Compound; Case; Method; Remark; Rigid-layer shear (C) mode frequency [1/cm]; Rigid-layer breathing mode frequency [1/cm]
a parallel bilayer of CdBr2 in AbC AbC stacking; sites lettered from the bottom, anions in capitals; rev-vdW-DF2; not checked against measurements; 13.4; 25.7
bilayer of ZrSSe (Se-Zr-S from the bottom) on ZrSSe (S-Zr-Se from the bottom) in AbC AbC stacking; atomic planes listed from the bottom, A/B/C for anions and a/b/c for cations; rev-vdW-DF2; not checked against measurements; 21.0; 37.0
parallel-stacked bilayer MgI2 in the AbC BcA configuration; atomic planes listed from the bottom, A/B/C for anions and a/b/c for cations; optB86b-vdW; not checked against measurements; 12.3; 26.0
T-phase CaI2 homobilayer with parallel AA stacking; atomic planes listed from the bottom, A/B/C for anions and a/b/c for cations; rev-vdW-DF2; not checked against measurements; 12.9; 24.6